Calculated properties

formula, space group, method, atomic volume [A^3/atom]
Mg2ZrTiO6, I4/m, MACE-MPA-0 (machine-learned potential), 11.8